Simulation summary

NaPt₂B₂ (Fddd)
functional: r²SCAN
N_B,p(EF): 0.089 per eV per atom of any kind